Simulation summary

Task: estimate the DFT (PBEsol) result for the band of the C-C stretch of CH3 bonded to C (mixed with the C-C stretch of CH2 bonded to C and Si; one mode per cell) at the reacting site after the step O-H* + O-Si(nPr)Cl2* → (O)2Si(nPr)Cl* + HCl (earlier: Si(nPr)Cl3 binds at O-H and loses Cl as HCl) on a-SiO2 terminated by OH at an areal density of 4.1 nm⁻² (1.5 nm² cell) (remark: one small patch, and a learned potential made the glass; the product may have lower forms).
Answer: bond length averaged over the stretching bonds 1.522 Å